Simulation summary

- GaFe6Si in R-3m: DFT (r2SCAN) calculated density 7.72 g/cc, energy relative to competing phases 50 meV/atom, E_coh 4.56 eV per atom, density of states at the Fermi level 0.73 per eV per atom
- V5TaC4 in C2/m: DFT (r2SCAN) calculated density 7.43 g/cc, energy relative to competing phases 111 meV/atom, E_coh 6.71 eV per atom, density of states at the Fermi level 0.51 per eV per atom
- Ge3TeSe2 in P3m1: r2SCAN+rVV10 calculated density 5.74 g/cc, energy relative to competing phases 56 meV/atom, E_coh 3.47 eV per atom
- HgPd4Pm in F-43m: DFT (r2SCAN) calculated density 11.73 g/cc, energy relative to competing phases -31 meV/atom, density of states at the Fermi level 0.41 per eV per atom
- AlScNa2S4 in P2/m: DFT (r2SCAN) calculated density 2.69 g/cc, E_coh 4.37 eV per atom
- PdGeSe in Pca2_1: DFT (r2SCAN) calculated density 7.62 g/cc, energy relative to competing phases 5 meV/atom, E_coh 3.94 eV per atom, density of states at the Fermi level 0.02 per eV per atom
- AgZn2BO4 in I-42m: DFT (r2SCAN) calculated density 6.27 g/cc, energy relative to competing phases 45 meV/atom, E_coh 4.56 eV per atom
- AlYSe in P4/nmm: DFT (r2SCAN) calculated density 4.55 g/cc, energy relative to competing phases 257 meV/atom, E_coh 4.59 eV per atom, density of states at the Fermi level 0.61 per eV per atom